Crystal  Symmetry  Case  Functional  Remark  Result
NbCo4Pt  #216  neutral Pt-on-Co antisite, 24-atom supercell, referenced to the pure elements  r2SCAN+rVV10  doubtful: it includes the strain energy of another functional's geometry  defect formation enthalpy ΔHf -0.03 eV
LaRuIn4  -  thin film exposing the (001) face, ca. 15 Å thick, in the ordered crystal's own setting  MS-PBEl  -  work function 3.24 eV
Ag2ZnCl4  #82  neutral Ag-site vacancy (site 1 of 2), cell size N_atoms = 35  HSE06  doubtful: a missing or small moment may come from starting with too little spin, or none  calculated largest gap near EF 3.950 eV; calculated energy separation between the highest filled and lowest empty states 0.000 eV
In3SbTe2  Immm  (100) surface, 8.6 Å film  LDA  -  density of states N(E) averaged over approximately EF ± 0.2 eV 0.287 states/eV per atom
Ga2SeS  Cm  sheet, 2 layers  HSE06+D3  -  cleaving energy 0.20 J/m²
BaGa2Ge2  #139  (100) face, 4.5 Å thick film  HSE06  -  density of states N(E) averaged over approximately EF ± 0.2 eV 0.193 states/eV per atom
SiSb4Te7  #164  Bi replacing Si, 1 out of 4  optPBE-vdW  -  ΔE_sub -0.35 eV
A15 V3Ge  -  Mo replacing Ge, 1 out of 8  PBEsol  -  ΔE_sub 1.20 eV